Relaxed structures from a DFT study of these cases:
- (cyclopentadienyl)tris(dimethylamido)hafnium adsorbed on amorphous InGaZnO4 with 6.9 OH per nm²
- the reaction O-H* + HfCp(NMe2)3 → O-Hf(NMe2)3* + CpH (HfCp(NMe2)3 = (cyclopentadienyl)tris(dimethylamido)hafnium) on amorphous InGaZnO4 with 6.9 OH per nm²
- the reaction O-H* + HfCp(NMe2)3 → O-Hf(C5H5)(NMe2)2* + HNMe2 (HfCp(NMe2)3 = (cyclopentadienyl)tris(dimethylamido)hafnium) on amorphous InGaZnO4 with 6.9 OH per nm²
- the reaction HfCp(NMe2)3 → Hf(C5H5)(NMe2)2* + NMe2* (with further changes of bonds; HfCp(NMe2)3 = (cyclopentadienyl)tris(dimethylamido)hafnium) on amorphous InGaZnO4 with 6.9 OH per nm²

They can include metastable forms and reference structures, such as a clean host or a free molecule. Learned potentials proposed many of the starting structures, and made any amorphous part.

A slab (C11Ga12H37HfIn12N3O55Zn12), relaxed in r2SCAN+rVV10 with the first 49 atoms held:
143
Lattice="10.829 0 0 0.3179 10.7511 0 0 0 35" pbc="T T F"
H 6.159 1.301 6.038
H 9.985 6.903 6
O 6.706 1.677 6.732
H 1.832 8.44 6.737
O 10.09 6.826 6.95
O 8.868 9.608 7.05
H 6.772 5.285 7.134
O 2.513 8.651 7.381
H 3.297 10.146 7.561
Zn 3.717 7.121 7.902
Zn 6.086 3.032 8.03
O 6.423 4.947 7.963
O 2.601 5.678 8.016
In 7.698 0.346 8.124
Zn 0.766 6.134 8.088
Ga 9.493 8.29 8.071
O 3.888 10.652 8.162
O 5.386 7.717 8.442
O 4.489 2.702 9.114
O 0.259 7.92 9.051
O 1.716 3.176 9.243
Zn 1.709 9.127 9.236
Ga 4.83 9.322 9.173
O 7.258 2.042 9.269
In 2.622 1.39 9.402
H 9.552 5.044 9.396
O 10.501 5.272 9.447
O 8.415 7.617 9.45
O 6.345 10.305 9.376
In 3.377 4.463 9.578
In 6.727 6.307 9.645
O 9.246 10.39 9.787
O 0.994 0.127 9.881
O 3.435 8.628 10.243
In 5.629 1.426 10.6
O 8.09 4.944 10.619
O 4.987 5.459 10.582
Ga 10.218 0.599 10.681
O 9.913 2.411 10.734
Zn 8.079 2.971 10.749
In 10.23 7.105 10.838
In 7.68 9.351 10.783
In 0.573 3.853 10.89
O 3.678 0.929 11.12
O 2.184 5.177 11.183
Zn 4.381 7.154 11.381
O 6.286 7.765 11.385
O 6.467 2.804 11.964
Zn 2.419 8.978 11.968
O 0.554 8.516 11.881
O 6.575 0.065 11.975
O 1.529 2.356 12.124
O 10.404 5.551 12.209
Zn 5.676 4.568 12.293
Ga 8.681 5 12.426
O 9.959 0.347 12.525
O 8.75 8.322 12.491
Ga 2.881 1.183 12.86
O 3.313 7.327 12.905
Ga 7.087 7.543 13.071
Ga 10.282 9.345 13.1
O 8.927 3.338 13.188
O 7.181 5.718 13.22
In 2.313 5.436 13.271
O 3.045 10.107 13.321
In 10.753 2.18 13.474
In 6.543 1.241 13.605
O 4.272 4.624 13.676
O 4.447 1.64 13.858
Zn 4.096 8.627 14.165
O 6.009 8.389 14.266
O 1.632 1.336 14.468
O 0.987 4.059 14.528
Ga 4.712 3.222 14.748
O 1.301 6.592 14.762
O 6.601 2.966 14.95
O 10.767 9.617 14.856
Ga 8.404 3.413 14.983
O 7.688 10.75 15.098
H 1.803 7.289 15.229
Zn 1.874 10.307 15.227
O 9.671 2.107 15.408
O 9.104 4.979 15.596
Zn 9.175 0.313 15.738
Ga 0.185 5.357 15.72
O 2.912 8.717 15.745
Ga 6.911 9.178 15.689
H 6.137 5.526 16.035
O 8.254 7.981 16.009
In 1.631 2.597 16.096
O 3.717 3.142 16.313
Zn 10.22 8.467 16.336
H 3.475 8.877 16.517
H 2.905 5.687 16.705
Ga 8.508 6.31 16.801
H 4.43 6.563 16.829
O 6.63 5.607 16.858
O 10.431 6.699 16.924
O 1.501 0.719 17.044
H 6.638 2.286 16.954
H 4.005 3.806 17.041
O 5.611 9.385 16.958
O 0.675 4.131 17.187
H 5.551 10.297 17.259
C 3.666 6.048 17.412
O 10.05 10.165 17.393
H 0.686 0.506 17.522
H 1.081 4.568 17.941
C 6.789 2.477 18.007
H 3.174 6.801 18.044
H 8.921 3.118 18.1
H 9.409 10.169 18.108
N 4.246 4.966 18.206
C 7.983 2.933 18.61
H 6.86 7.861 18.614
H 2.668 3.634 18.799
Hf 6.304 4.833 18.818
N 8.175 6.182 18.757
H 4.777 2.062 18.854
H 8.554 8.266 18.914
C 5.8 2.368 19.012
C 7.759 7.544 19.149
C 3.282 4.463 19.186
H 9.775 4.888 19.25
H 10.13 6.604 19.445
H 2.604 5.261 19.519
C 9.353 5.842 19.565
H 4.651 7.144 19.604
C 7.731 3.098 19.996
H 3.782 4.087 20.081
C 6.385 2.742 20.243
H 7.568 7.587 20.224
N 5.841 5.719 20.623
H 9.08 5.782 20.626
C 4.957 6.873 20.615
H 8.444 3.433 20.732
H 5.441 7.758 21.054
H 5.885 2.772 21.199
H 4.047 6.681 21.203
H 6.996 4.653 22.028
C 6.31 5.496 21.972
H 6.838 6.379 22.366
H 5.473 5.301 22.662

A slab (C11Ga12H37HfIn12N3O55Zn12), relaxed in r2SCAN+rVV10 with the first 49 atoms held:
143
Lattice="10.829 0 0 0.3179 10.7511 0 0 0 35" pbc="T T F"
H 6.159 1.301 6.038
H 9.985 6.903 6
O 6.706 1.677 6.732
H 1.832 8.44 6.737
O 10.09 6.826 6.95
O 8.868 9.608 7.05
H 6.772 5.285 7.134
O 2.513 8.651 7.381
H 3.297 10.146 7.561
Zn 3.717 7.121 7.902
Zn 6.086 3.032 8.03
O 6.423 4.947 7.963
O 2.601 5.678 8.016
In 7.698 0.346 8.124
Zn 0.766 6.134 8.088
Ga 9.493 8.29 8.071
O 3.888 10.652 8.162
O 5.386 7.717 8.442
O 4.489 2.702 9.114
O 0.259 7.92 9.051
O 1.716 3.176 9.243
Zn 1.709 9.127 9.236
Ga 4.83 9.322 9.173
O 7.258 2.042 9.269
In 2.622 1.39 9.402
H 9.552 5.044 9.396
O 10.501 5.272 9.447
O 8.415 7.617 9.45
O 6.345 10.305 9.376
In 3.377 4.463 9.578
In 6.727 6.307 9.645
O 9.246 10.39 9.787
O 0.994 0.127 9.881
O 3.435 8.628 10.243
In 5.629 1.426 10.6
O 8.09 4.944 10.619
O 4.987 5.459 10.582
Ga 10.218 0.599 10.681
O 9.913 2.411 10.734
Zn 8.079 2.971 10.749
In 10.23 7.105 10.838
In 7.68 9.351 10.783
In 0.573 3.853 10.89
O 3.678 0.929 11.12
O 2.184 5.177 11.183
Zn 4.381 7.154 11.381
O 6.286 7.765 11.385
O 6.467 2.804 11.964
Zn 2.419 8.978 11.968
O 0.56 8.509 11.879
O 6.565 0.062 11.973
O 1.549 2.366 12.125
O 10.405 5.544 12.208
Zn 5.667 4.56 12.267
Ga 8.686 4.983 12.432
O 9.974 0.334 12.529
O 8.759 8.313 12.475
Ga 2.909 1.195 12.878
O 3.293 7.314 12.904
Ga 7.099 7.541 13.05
Ga 10.284 9.329 13.102
O 8.926 3.308 13.178
O 7.181 5.717 13.197
In 2.299 5.43 13.283
O 3.074 10.105 13.318
In 10.761 2.175 13.448
In 6.523 1.218 13.616
O 4.289 4.645 13.666
O 4.449 1.706 13.901
O 6.005 8.384 14.229
Zn 4.089 8.604 14.171
O 1.626 1.307 14.454
O 0.955 4.058 14.518
Ga 4.828 3.307 14.783
O 1.251 6.581 14.815
O 10.757 9.526 14.869
O 6.658 2.861 15.004
Ga 8.43 3.376 14.984
O 7.766 10.684 15.023
H 5.941 5.897 15.188
Zn 1.858 10.276 15.221
H 1.75 7.292 15.269
O 9.728 2.106 15.425
O 9.089 5.028 15.474
Ga 6.91 9.178 15.644
Zn 9.221 0.297 15.721
Ga 10.964 5.349 15.74
O 2.89 8.679 15.735
O 8.199 7.891 15.961
In 1.603 2.588 16.059
O 6.182 5.59 16.07
O 3.699 3.25 16.291
Zn 10.105 8.37 16.342
Ga 7.902 6.134 16.476
H 3.432 8.804 16.527
H 3.863 4.014 16.858
O 5.628 9.429 16.903
O 1.482 0.715 17.017
O 10.448 6.644 17.093
O 0.795 4.183 17.187
H 5.568 10.344 17.194
O 10.043 10.092 17.351
H 0.68 0.52 17.523
H 2.508 6.583 17.458
H 7.456 3.68 17.698
H 1.345 4.658 17.825
H 9.233 3.826 17.857
H 9.449 10.108 18.107
H 1.542 8.971 18.157
C 8.276 4.132 18.282
N 8.15 5.609 18.316
C 2.156 6.851 18.446
H 7.986 8.561 18.467
H 6.093 5.253 18.725
C 1.643 8.112 18.804
H 6.585 6.928 18.909
C 6.909 5.902 19.065
Hf 10.339 6.514 19.159
H 8.223 3.728 19.295
H 0.655 3.469 19.478
C 8.158 8.775 19.524
C 2.103 6.013 19.579
H 8.446 9.84 19.628
H 2.464 4.997 19.655
H 7.187 8.69 20.033
H 7.056 5.738 20.135
N 9.152 7.904 20.102
C 1.315 8.069 20.179
C 10.921 3.619 20.397
N 10.157 4.841 20.374
H 10.259 2.744 20.505
C 1.587 6.776 20.661
H 0.934 8.896 20.756
H 0.799 3.584 21.245
C 9.303 4.876 21.543
C 9.335 8.255 21.497
H 8.627 4.004 21.577
H 8.684 5.771 21.563
H 9.656 9.303 21.617
H 1.45 6.419 21.671
H 10.077 7.62 21.98
H 8.392 8.141 22.052
H 9.89 4.849 22.479

A slab (C11Ga12H37HfIn12N3O55Zn12), relaxed in r2SCAN+rVV10 with the first 49 atoms held:
143
Lattice="10.829 0 0 0.3179 10.7511 0 0 0 35" pbc="T T F"
H 6.159 1.301 6.038
H 9.985 6.903 6
O 6.706 1.677 6.732
H 1.832 8.44 6.737
O 10.09 6.826 6.95
O 8.868 9.608 7.05
H 6.772 5.285 7.134
O 2.513 8.651 7.381
H 3.297 10.146 7.561
Zn 3.717 7.121 7.902
Zn 6.086 3.032 8.03
O 6.423 4.947 7.963
O 2.601 5.678 8.016
In 7.698 0.346 8.124
Zn 0.766 6.134 8.088
Ga 9.493 8.29 8.071
O 3.888 10.652 8.162
O 5.386 7.717 8.442
O 4.489 2.702 9.114
O 0.259 7.92 9.051
O 1.716 3.176 9.243
Zn 1.709 9.127 9.236
Ga 4.83 9.322 9.173
O 7.258 2.042 9.269
In 2.622 1.39 9.402
H 9.552 5.044 9.396
O 10.501 5.272 9.447
O 8.415 7.617 9.45
O 6.345 10.305 9.376
In 3.377 4.463 9.578
In 6.727 6.307 9.645
O 9.246 10.39 9.787
O 0.994 0.127 9.881
O 3.435 8.628 10.243
In 5.629 1.426 10.6
O 8.09 4.944 10.619
O 4.987 5.459 10.582
Ga 10.218 0.599 10.681
O 9.913 2.411 10.734
Zn 8.079 2.971 10.749
In 10.23 7.105 10.838
In 7.68 9.351 10.783
In 0.573 3.853 10.89
O 3.678 0.929 11.12
O 2.184 5.177 11.183
Zn 4.381 7.154 11.381
O 6.286 7.765 11.385
O 6.467 2.804 11.964
Zn 2.419 8.978 11.968
O 0.559 8.509 11.885
O 6.558 0.072 11.964
O 10.392 5.579 12.226
O 1.543 2.369 12.309
Zn 5.703 4.59 12.253
Ga 8.675 4.977 12.43
O 8.769 8.34 12.406
O 10.04 0.382 12.534
Ga 2.923 1.22 12.812
O 3.251 7.333 12.895
O 8.978 3.294 13.116
Ga 10.251 9.382 13.053
O 7.165 5.709 13.187
Ga 7.139 7.558 13.163
In 2.278 5.427 13.28
O 2.892 10.206 13.336
In 6.445 1.21 13.609
O 4.237 4.656 13.568
In 10.823 2.16 13.707
H 10.994 6.625 13.668
O 4.363 1.687 13.904
O 5.866 8.516 14.135
Zn 3.977 8.59 14.195
O 0.796 6.699 14.414
O 1.037 4.059 14.591
Ga 4.732 3.324 14.688
O 10.691 9.647 14.828
O 6.542 2.945 14.897
Ga 8.301 3.36 14.856
Zn 1.772 10.244 15.034
O 1.46 1.374 15.069
O 8.193 7.772 15.12
O 7.537 10.734 15.089
O 9.43 2.004 15.371
O 9.103 4.905 15.353
Ga 6.918 9.087 15.548
Ga 0.171 5.387 15.701
O 2.93 8.875 15.815
Zn 8.971 0.282 15.88
H 2.49 8.062 16.089
Zn 10.127 8.321 16.058
O 3.918 3.46 16.325
Ga 8.325 6.288 16.284
In 1.787 2.95 16.424
H 10.072 2.682 16.744
H 4.001 4.346 16.701
O 1.718 5.223 16.835
O 10.096 6.64 16.869
O 6.858 5.938 17.231
O 6.374 8.813 17.254
O 9.46 9.741 17.255
O 10.673 3.175 17.351
H 3.025 0.35 17.472
H 7.281 2.119 17.508
H 6.455 6.794 17.45
H 5.556 9.265 17.481
H 8.395 3.511 17.597
H 1.27 0.187 17.679
H 1.448 5.482 17.723
H 8.708 9.614 17.844
C 2.182 0.581 18.142
C 7.871 2.759 18.188
N 2.064 2.023 18.395
H 4.178 2.076 18.651
H 7.137 3.307 18.802
H 10.213 5.634 18.909
N 8.789 1.988 19.01
H 2.339 0.035 19.077
H 10.623 10.379 19.061
C 3.26 2.411 19.151
H 3.323 3.493 19.266
H 7.363 0.459 19.364
Hf 10.771 2.54 19.414
H 1.932 5.124 19.639
C 10.53 5.039 19.755
C 7.983 1.188 19.914
H 1.101 9.64 20.005
C 1.038 4.748 20.115
C 11.057 10.308 20.058
H 3.239 1.96 20.153
H 7.279 1.817 20.485
H 8.599 0.647 20.628
N 0.257 0.864 20.594
H 8.604 4.398 20.66
C 9.683 4.384 20.676
H 10.322 9.8 20.701
C 1.02 3.918 21.258
C 10.497 3.692 21.606
H 1.889 3.534 21.769
H 1.689 0.017 21.896
C 0.803 0.671 21.921
H 1.098 1.608 22.386
H 10.141 3.084 22.423
H 0.074 0.178 22.584

A slab (C11Ga12H37HfIn12N3O55Zn12), relaxed in r2SCAN+rVV10 with the first 49 atoms held:
143
Lattice="10.829 0 0 0.3179 10.7511 0 0 0 35" pbc="T T F"
H 6.159 1.301 6.038
H 9.985 6.903 6
O 6.706 1.677 6.732
H 1.832 8.44 6.737
O 10.09 6.826 6.95
O 8.868 9.608 7.05
H 6.772 5.285 7.134
O 2.513 8.651 7.381
H 3.297 10.146 7.561
Zn 3.717 7.121 7.902
Zn 6.086 3.032 8.03
O 6.423 4.947 7.963
O 2.601 5.678 8.016
In 7.698 0.346 8.124
Zn 0.766 6.134 8.088
Ga 9.493 8.29 8.071
O 3.888 10.652 8.162
O 5.386 7.717 8.442
O 4.489 2.702 9.114
O 0.259 7.92 9.051
O 1.716 3.176 9.243
Zn 1.709 9.127 9.236
Ga 4.83 9.322 9.173
O 7.258 2.042 9.269
In 2.622 1.39 9.402
H 9.552 5.044 9.396
O 10.501 5.272 9.447
O 8.415 7.617 9.45
O 6.345 10.305 9.376
In 3.377 4.463 9.578
In 6.727 6.307 9.645
O 9.246 10.39 9.787
O 0.994 0.127 9.881
O 3.435 8.628 10.243
In 5.629 1.426 10.6
O 8.09 4.944 10.619
O 4.987 5.459 10.582
Ga 10.218 0.599 10.681
O 9.913 2.411 10.734
Zn 8.079 2.971 10.749
In 10.23 7.105 10.838
In 7.68 9.351 10.783
In 0.573 3.853 10.89
O 3.678 0.929 11.12
O 2.184 5.177 11.183
Zn 4.381 7.154 11.381
O 6.286 7.765 11.385
O 6.467 2.804 11.964
Zn 2.419 8.978 11.968
O 0.577 8.53 11.794
O 6.591 0.096 11.98
O 10.436 5.562 12.219
Zn 5.7 4.593 12.268
O 1.481 2.379 12.367
Ga 8.701 5.015 12.411
O 8.78 8.327 12.384
O 10.026 0.361 12.547
Ga 2.881 1.237 12.777
O 3.243 7.365 12.88
Ga 10.273 9.347 12.994
O 8.978 3.336 13.129
O 7.179 5.715 13.189
Ga 7.132 7.582 13.192
In 2.214 5.459 13.261
O 2.874 10.234 13.325
In 6.353 1.204 13.642
O 4.19 4.7 13.556
In 10.718 2.114 13.736
O 4.276 1.729 13.902
Zn 4.015 8.63 14.147
O 5.885 8.65 14.068
H 0.904 7.563 14.502
Ga 4.634 3.363 14.682
O 0.946 4.08 14.666
O 1.224 6.668 14.735
O 10.962 9.204 14.682
Ga 8.218 3.403 14.816
O 6.449 3.022 14.879
Zn 1.808 10.218 15.036
O 1.283 1.322 15.145
O 8.052 7.755 15.059
O 6.832 0.139 15.337
O 9.156 1.888 15.334
O 9.066 4.859 15.497
Ga 10.961 5.468 15.735
Ga 6.81 9.116 15.657
O 3.022 8.875 15.832
H 2.535 8.051 15.98
Zn 9.841 8.479 15.973
O 3.775 3.466 16.316
Ga 8.256 6.312 16.275
In 1.647 2.913 16.448
H 9.887 2.393 16.487
Zn 8.188 0.744 16.592
H 3.88 4.326 16.742
O 10.014 6.779 16.806
H 4.861 8.711 16.901
O 8.568 9.524 17.023
O 1.358 5.005 17.14
O 5.806 8.627 17.099
O 10.468 2.699 17.273
O 6.868 6.01 17.352
H 6.346 6.837 17.398
H 6.579 2.568 17.511
H 1.66 0.127 17.622
H 8.064 3.537 17.567
H 3.344 0.638 17.731
H 8.445 9.256 17.938
H 0.918 5.157 17.981
H 10.642 10.235 18.028
C 7.461 2.813 18.118
C 2.374 0.664 18.248
N 8.271 1.612 18.447
N 1.929 2.048 18.482
H 3.968 2.531 18.806
H 6.534 0.436 18.892
H 7.088 3.322 19.013
H 0.981 9.29 18.96
C 10.884 9.877 19.034
H 2.481 0.11 19.19
Hf 10.434 2.107 19.185
C 2.987 2.686 19.271
H 9.41 5.089 19.292
H 10.089 9.174 19.334
C 7.47 0.775 19.357
H 2.832 3.762 19.351
H 8.357 10.65 19.671
N 10.689 0.227 19.966
C 9.801 4.39 20.02
H 1.168 4.757 19.967
H 7.197 1.327 20.267
H 3.038 2.266 20.285
C 0.33 4.198 20.353
H 7.972 3.38 20.782
C 9.044 3.478 20.794
H 1.457 9.837 21.19
C 0.412 3.172 21.332
C 0.551 10.455 21.264
C 9.928 2.743 21.612
H 10.59 9.81 21.68
H 1.32 2.799 21.78
H 0.433 0.5 21.976
H 9.639 1.965 22.301

A slab (C11Ga12H37HfIn12N3O55Zn12), relaxed in r2SCAN+rVV10 with the first 49 atoms held:
143
Lattice="10.829 0 0 0.3179 10.7511 0 0 0 35" pbc="T T F"
H 6.159 1.301 6.038
H 9.985 6.903 6
O 6.706 1.677 6.732
H 1.832 8.44 6.737
O 10.09 6.826 6.95
O 8.868 9.608 7.05
H 6.772 5.285 7.134
O 2.513 8.651 7.381
H 3.297 10.146 7.561
Zn 3.717 7.121 7.902
Zn 6.086 3.032 8.03
O 6.423 4.947 7.963
O 2.601 5.678 8.016
In 7.698 0.346 8.124
Zn 0.766 6.134 8.088
Ga 9.493 8.29 8.071
O 3.888 10.652 8.162
O 5.386 7.717 8.442
O 4.489 2.702 9.114
O 0.259 7.92 9.051
O 1.716 3.176 9.243
Zn 1.709 9.127 9.236
Ga 4.83 9.322 9.173
O 7.258 2.042 9.269
In 2.622 1.39 9.402
H 9.552 5.044 9.396
O 10.501 5.272 9.447
O 8.415 7.617 9.45
O 6.345 10.305 9.376
In 3.377 4.463 9.578
In 6.727 6.307 9.645
O 9.246 10.39 9.787
O 0.994 0.127 9.881
O 3.435 8.628 10.243
In 5.629 1.426 10.6
O 8.09 4.944 10.619
O 4.987 5.459 10.582
Ga 10.218 0.599 10.681
O 9.913 2.411 10.734
Zn 8.079 2.971 10.749
In 10.23 7.105 10.838
In 7.68 9.351 10.783
In 0.573 3.853 10.89
O 3.678 0.929 11.12
O 2.184 5.177 11.183
Zn 4.381 7.154 11.381
O 6.286 7.765 11.385
O 6.467 2.804 11.964
Zn 2.419 8.978 11.968
O 0.564 8.506 11.893
O 6.612 0.095 11.97
O 1.544 2.371 12.162
O 10.409 5.546 12.189
Zn 5.729 4.582 12.293
Ga 8.699 4.987 12.428
O 8.768 8.324 12.429
O 9.967 0.349 12.514
Ga 2.903 1.2 12.892
O 3.248 7.274 12.924
Ga 7.132 7.549 13.089
Ga 10.271 9.342 13.098
In 2.418 5.34 13.213
O 7.214 5.722 13.226
O 8.966 3.352 13.256
O 2.992 10.122 13.345
In 10.758 2.13 13.487
In 6.553 1.255 13.614
O 4.342 4.6 13.675
O 4.462 1.662 13.891
O 5.949 8.526 14.076
Zn 4.043 8.595 14.187
O 1.101 4.291 14.417
O 1.636 1.393 14.545
Ga 4.772 3.24 14.808
O 10.726 9.636 14.836
O 6.636 2.935 15.016
Ga 8.422 3.385 15.05
O 7.389 0.035 15.122
Zn 1.808 10.263 15.195
O 9.717 2.094 15.448
O 8.247 7.888 15.423
Ga 6.909 9.191 15.512
O 9.115 4.973 15.716
O 0.53 6.929 15.708
H 1.441 7.292 15.706
O 2.807 8.586 15.708
Zn 9.203 0.276 15.829
Ga 0.196 5.112 15.804
In 1.547 2.47 16.291
O 3.682 3.152 16.324
Zn 10.087 8.331 16.329
Ga 8.109 6.361 16.483
H 3.364 8.734 16.486
O 5.583 9.025 16.756
H 3.793 3.905 16.916
O 6.435 5.82 16.881
H 5.874 6.604 16.957
O 1.464 0.514 17.059
O 0.805 4.111 17.201
O 10.07 9.996 17.376
H 0.632 0.23 17.48
H 5.658 9.625 17.503
O 9.298 6.94 17.771
H 1.54 8.005 17.825
H 7.453 8.446 18.315
H 9.653 9.772 18.27
H 10.394 4.514 18.451
H 7.908 4.821 18.553
H 8.525 3.163 18.712
H 7.435 10.177 18.71
H 1.751 5.564 18.894
C 1.421 7.758 18.869
C 7.612 9.164 19.119
C 8.517 4.161 19.169
N 9.887 4.673 19.336
C 1.558 6.475 19.444
Hf 9.961 7.103 19.671
N 8.955 9.045 19.654
H 0.919 9.725 19.758
C 1.102 8.672 19.898
H 6.829 8.993 19.875
H 10.399 2.757 20.097
H 8.041 4.085 20.147
H 7.29 6.692 20.204
C 10.574 3.817 20.315
H 0.817 3.996 20.278
H 8.45 0.209 20.538
C 1.327 6.602 20.836
C 9.055 9.93 20.804
C 1.048 7.958 21.116
H 10.069 9.963 21.202
H 10.204 4.038 21.318
C 7.574 6.586 21.26
N 9.014 6.618 21.435
H 7.137 5.637 21.606
H 1.346 5.802 21.559
H 8.392 9.616 21.626
H 7.071 7.396 21.812
H 0.808 8.369 22.085
C 9.359 6.385 22.813
H 10.438 6.409 22.959
H 8.994 5.407 23.168
H 8.913 7.143 23.479

A slab (C11Ga12H37HfIn12N3O55Zn12), relaxed in r2SCAN+rVV10 with the first 49 atoms held:
143
Lattice="10.829 0 0 0.3179 10.7511 0 0 0 35" pbc="T T F"
H 6.159 1.301 6.038
H 9.985 6.903 6
O 6.706 1.677 6.732
H 1.832 8.44 6.737
O 10.09 6.826 6.95
O 8.868 9.608 7.05
H 6.772 5.285 7.134
O 2.513 8.651 7.381
H 3.297 10.146 7.561
Zn 3.717 7.121 7.902
Zn 6.086 3.032 8.03
O 6.423 4.947 7.963
O 2.601 5.678 8.016
In 7.698 0.346 8.124
Zn 0.766 6.134 8.088
Ga 9.493 8.29 8.071
O 3.888 10.652 8.162
O 5.386 7.717 8.442
O 4.489 2.702 9.114
O 0.259 7.92 9.051
O 1.716 3.176 9.243
Zn 1.709 9.127 9.236
Ga 4.83 9.322 9.173
O 7.258 2.042 9.269
In 2.622 1.39 9.402
H 9.552 5.044 9.396
O 10.501 5.272 9.447
O 8.415 7.617 9.45
O 6.345 10.305 9.376
In 3.377 4.463 9.578
In 6.727 6.307 9.645
O 9.246 10.39 9.787
O 0.994 0.127 9.881
O 3.435 8.628 10.243
In 5.629 1.426 10.6
O 8.09 4.944 10.619
O 4.987 5.459 10.582
Ga 10.218 0.599 10.681
O 9.913 2.411 10.734
Zn 8.079 2.971 10.749
In 10.23 7.105 10.838
In 7.68 9.351 10.783
In 0.573 3.853 10.89
O 3.678 0.929 11.12
O 2.184 5.177 11.183
Zn 4.381 7.154 11.381
O 6.286 7.765 11.385
O 6.467 2.804 11.964
Zn 2.419 8.978 11.968
O 0.565 8.503 11.881
O 6.581 0.072 11.973
O 1.533 2.36 12.123
O 10.398 5.543 12.213
Zn 5.675 4.568 12.273
Ga 8.674 4.985 12.437
O 9.975 0.349 12.526
O 8.761 8.328 12.455
Ga 2.898 1.197 12.862
O 3.313 7.319 12.916
Ga 7.11 7.549 13.087
Ga 10.282 9.343 13.08
O 8.921 3.323 13.21
O 7.175 5.721 13.22
In 2.297 5.43 13.267
O 3.038 10.112 13.323
In 10.766 2.19 13.476
In 6.537 1.251 13.6
O 4.22 4.533 13.568
O 4.451 1.621 13.896
Zn 4.102 8.638 14.146
O 6.012 8.488 14.224
O 1.662 1.361 14.467
O 0.994 4.067 14.539
Ga 4.717 3.237 14.748
O 1.289 6.601 14.802
O 10.81 9.614 14.829
O 6.593 2.947 14.977
Ga 8.393 3.344 15.013
O 7.433 0.021 15.068
H 1.822 7.306 15.23
Zn 1.881 10.327 15.191
O 9.719 2.09 15.412
O 8.378 7.852 15.497
O 9.119 4.907 15.607
H 4.107 6.018 15.573
Ga 7.076 9.157 15.585
Zn 9.24 0.296 15.741
O 2.879 8.708 15.71
Ga 0.227 5.334 15.759
H 5.759 5.461 15.863
In 1.689 2.607 16.1
Zn 10.299 8.395 16.231
O 3.715 3.278 16.304
C 4.934 6.034 16.296
H 5.261 7.076 16.382
Ga 8.532 6.351 16.574
H 3.277 8.72 16.586
H 3.929 4.113 16.905
O 1.497 0.715 17.016
O 10.348 6.661 16.98
O 0.988 4.27 17.191
O 6.294 9.039 17.235
H 2.591 6.375 17.308
O 9.961 10.01 17.349
H 8.324 1.922 17.414
H 6.562 1.966 17.382
H 0.747 0.518 17.59
N 4.498 5.479 17.575
H 6.161 9.885 17.671
O 7.217 6.307 17.836
H 6.863 7.215 17.882
C 7.431 2.181 18.003
H 0.492 4.293 18.014
C 3.4 6.322 18.048
H 9.292 9.941 18.035
H 3.739 7.356 18.233
H 9.579 3.562 18.269
N 7.484 3.576 18.382
H 4.731 1.827 18.602
H 7.434 1.494 18.87
H 2.872 3.707 18.858
C 8.783 3.851 18.974
H 2.968 5.951 18.975
Hf 5.92 4.78 19.088
H 8.898 4.91 19.219
C 4.681 2.547 19.403
C 3.684 3.53 19.546
H 5.618 7.676 19.518
H 8.957 3.268 19.896
H 7.188 8.119 20.198
C 6.293 7.496 20.363
C 5.568 2.671 20.505
N 6.616 6.097 20.5
H 6.439 2.061 20.696
C 3.962 4.28 20.706
H 3.393 5.116 21.086
C 5.114 3.728 21.311
H 5.784 7.886 21.258
H 7.701 4.804 21.744
C 7.408 5.853 21.676
H 8.337 6.446 21.656
H 5.576 4.08 22.218
H 6.88 6.119 22.608
